Simulation summary

compound & symmetry & functional & result & expt. \\
\hline
ordered Y₃Sc₀.₅In₀.₅N₄ & P2/m, No. 10 & DFT-PBEsol & V/N 14 Å³ per atom & - \\
orthorhombic GeS & Pnma & rev-vdW-DF2 & formation enthalpy -0.4 eV/atom & formation enthalpy -69 kJ/mol (298 K) \\